Simulation summary

KHF2 (potassium bifluoride) (Pnnm), (101)-oriented surface by r2SCAN+rVV10 -> E_surf 0.20 J m⁻²
YTiO2N (Cc), (100) surface by r2SCAN meta-GGA -> E_surf 1.56 J m⁻²
Na4Li2SnO5(101) slab (I4mm) by r2SCAN+rVV10 -> E_surf 0.85 J m⁻²
PbMo6S8 (lead molybdenum sulfide) (R-3), (11-20)-oriented surface by r2SCAN meta-GGA -> E_surf 0.50 J m⁻²